orthorhombic Zr2HfN(010) surface in Immm, No. 71, slab thickness = 8.8 Å / hybrid DFT (HSE06) / work function φ 3.3 eV